Calculated properties

With r2SCAN, we obtain for NiSnAs [#14] an unscreened free-carrier plasma energy ħω_p of 2.44 eV, a lowest unscreened intraband plasma energy over electric-field directions of 2.05 eV, an energy of the lowest-lying plasmon of 17.17 eV, a percentage of solar radiation absorbed by an opaque slab of 41 %, a luminous transmittance of a 10 nm thick film of 15 % and a hyperbolic window width of 0.00 eV.
With r2SCAN+rVV10, we obtain for Y8BiAs3Te4 [R-3m] an unscreened free-carrier plasma energy ħω_p of 3.34 eV, a lowest unscreened intraband plasma energy over electric-field directions of 2.82 eV, an energy of the lowest-lying plasmon of 15.95 eV, a percentage of solar radiation absorbed by an opaque slab of 63 %, a luminous transmittance of a 10 nm thick film of 56 % and a hyperbolic window width of 0.00 eV.
With r2SCAN, we obtain for HfSiSe [P4/nmm] an unscreened free-carrier plasma energy ħω_p of 3.51 eV, a lowest unscreened intraband plasma energy over electric-field directions of 1.27 eV, an energy of the lowest-lying plasmon of 19.98 eV, a percentage of solar radiation absorbed by an opaque slab of 56 %, a luminous transmittance of a 10 nm thick film of 44 % and a hyperbolic window width of 0.37 eV.
With r2SCAN, we obtain for Zr3Ir2CuZnGa2 [#38] an unscreened free-carrier plasma energy ħω_p of 3.15 eV, a lowest unscreened intraband plasma energy over electric-field directions of 1.64 eV, an energy of the lowest-lying plasmon of 15.72 eV, a percentage of solar radiation absorbed by an opaque slab of 43 %, a luminous transmittance of a 10 nm thick film of 21 % and a hyperbolic window width of 0.15 eV.
With r2SCAN, we obtain for Y2Pd5Zn2In [#127] an unscreened free-carrier plasma energy ħω_p of 3.90 eV, a lowest unscreened intraband plasma energy over electric-field directions of 3.09 eV, an energy of the lowest-lying plasmon of 10.79 eV, a plasmonic figure of merit −ε′/ε″ at 633 nm of 0.49, a percentage of solar radiation absorbed by an opaque slab of 39 % and a luminous transmittance of a 10 nm thick film of 33 %.
Calculations on CaNiGe [#129] with r2SCAN yield an unscreened free-carrier plasma energy ħω_p of 4.20 eV, a lowest unscreened intraband plasma energy over electric-field directions of 2.74 eV, an energy of the lowest-lying plasmon of 14.16 eV, a percentage of solar radiation absorbed by an opaque slab of 48 %, a luminous transmittance of a 10 nm thick film of 35 % and a hyperbolic window width of 0.00 eV.
Calculations on Ba2Sr3Ge3Si4 [#189] with r2SCAN yield an unscreened free-carrier plasma energy ħω_p of 2.26 eV, a lowest unscreened intraband plasma energy over electric-field directions of 0.83 eV, an energy of the lowest-lying plasmon of 12.05 eV, a percentage of solar radiation absorbed by an opaque slab of 59 %, a luminous transmittance of a 10 nm thick film of 35 % and a hyperbolic window width of 0.22 eV.
Calculations on Ca2ZnSn [#38] with r2SCAN yield an unscreened free-carrier plasma energy ħω_p of 2.91 eV, a lowest unscreened intraband plasma energy over electric-field directions of 2.58 eV, an energy of the lowest-lying plasmon of 11.34 eV, a plasmonic figure of merit −ε′/ε″ at 633 nm of 0.27, a percentage of solar radiation absorbed by an opaque slab of 52 % and a luminous transmittance of a 10 nm thick film of 42 %.
With r2SCAN+rVV10, we obtain for Sr2CaZnN [#123] an unscreened free-carrier plasma energy ħω_p of 2.34 eV, a lowest unscreened intraband plasma energy over electric-field directions of 1.57 eV, an energy of the lowest-lying plasmon of 9.47 eV, a percentage of solar radiation absorbed by an opaque slab of 62 %, a luminous transmittance of a 10 nm thick film of 56 % and a hyperbolic window width of 0.17 eV.
Calculations on La2ZrIr3Ge4 [P-4m2] with r2SCAN yield an unscreened free-carrier plasma energy ħω_p of 3.98 eV, a lowest unscreened intraband plasma energy over electric-field directions of 2.69 eV, an energy of the lowest-lying plasmon of 15.90 eV, a percentage of solar radiation absorbed by an opaque slab of 46 %, a luminous transmittance of a 10 nm thick film of 31 % and a hyperbolic window width of 0.00 eV.
Calculations on Sc4NiAl12 [#229] with r2SCAN yield an unscreened free-carrier plasma energy ħω_p of 3.09 eV, an energy of the lowest-lying plasmon of 15.55 eV, a plasmonic figure of merit −ε′/ε″ at 633 nm of 0.01, a percentage of solar radiation absorbed by an opaque slab of 39 %, a luminous transmittance of a 10 nm thick film of 17 % and an absorptive part ε_2 of the interband dielectric function averaged from 800 to 2500 nm of 46.
Calculations on ZrIrPdIn [F-43m] with r2SCAN yield an unscreened free-carrier plasma energy ħω_p of 4.53 eV, an energy of the lowest-lying plasmon of 13.20 eV, a percentage of solar radiation absorbed by an opaque slab of 46 %, a luminous transmittance of a 10 nm thick film of 34 % and an absorptive part ε_2 of the interband dielectric function averaged from 800 to 2500 nm of 34.
Calculations on CaAuIn [#187] with r2SCAN yield an unscreened free-carrier plasma energy ħω_p of 5.47 eV, a lowest unscreened intraband plasma energy over electric-field directions of 5.23 eV, an energy of the lowest-lying plasmon of 2.08 eV, a spectral width of the transmission window above the plasmon of 0.00 eV, a plasmonic figure of merit −ε′/ε″ at 633 nm of 1.1 and a percentage of solar radiation absorbed by an opaque slab of 34 %.
With r2SCAN+rVV10, we obtain for Ti2Te3Se [#6] an unscreened free-carrier plasma energy ħω_p of 1.94 eV, a lowest unscreened intraband plasma energy over electric-field directions of 0.79 eV, an energy of the lowest-lying plasmon of 18.08 eV, a percentage of solar radiation absorbed by an opaque slab of 55 %, a luminous transmittance of a 10 nm thick film of 46 % and a hyperbolic window width of 0.10 eV.
Calculations on cubic CaAuBi with r2SCAN+rVV10 yield an unscreened free-carrier plasma energy ħω_p of 1.73 eV, an energy of the lowest-lying plasmon of 11.82 eV, a percentage of solar radiation absorbed by an opaque slab of 53 %, a luminous transmittance of a 10 nm thick film of 24 % and an absorptive part ε_2 of the interband dielectric function averaged from 800 to 2500 nm of 15.
With r2SCAN, we obtain for RuIr3Ga4 [#139] an unscreened free-carrier plasma energy ħω_p of 5.77 eV, a lowest unscreened intraband plasma energy over electric-field directions of 5.71 eV, an energy of the lowest-lying plasmon of 19.81 eV, a percentage of solar radiation absorbed by an opaque slab of 47 %, a luminous transmittance of a 10 nm thick film of 31 % and a hyperbolic window width of 0.00 eV.